Computed values

a mean-field microkinetic model on r2SCAN+rVV10//rev-vdW-DF2 (worse than guessing on published processes) predicts that thermal ALD of Ir on Ir(111) from Ir(cod)Cp, then H2 (doses: 10 Pa for 2 s then 100 Pa for 10 s, with 5 s purges, cod: 1,5-cyclooctadiene) (remark: this model missed its lab check; the model has no sink for the precursor's carbon, so any that stays limits growth; no growth of Ir; that may be false, as this functional puts deposition too far uphill) has a net Ir atom uptake per ALD cycle at 100 °C of 0.00 atoms/nm², a net Ir atom uptake per ALD cycle at 200 °C of 0.00 atoms/nm² and a net Ir atom uptake per ALD cycle at 300 °C of 0.087 atoms/nm². a mean-field microkinetic model on r2SCAN+rVV10//rev-vdW-DF2 (worse than guessing on published processes) predicts that thermal ALD of IrSi on Si-terminated IrSi(011) (axes b < a < c) from Ir(acac)(CO)2, then Si2Cl6, then H2 (doses: 10 Pa for 2 s then 100 Pa for 10 s then 100 Pa for 10 s, with 5 s purges, acac: acetylacetonate) (remark: this model missed its lab check; growth from the precursor alone may be false; the precursor already loosens a ligand as it lands; the model has no sink for the precursor's carbon, so any that stays limits growth; saturation is unsure, as dense layers rebuild the surface; self-limited growth, off the film's composition) has a net Ir atom uptake per ALD cycle at 400 °C of 16 atoms/nm² and a net Si atom uptake per ALD cycle at 400 °C of 0.90 atoms/nm².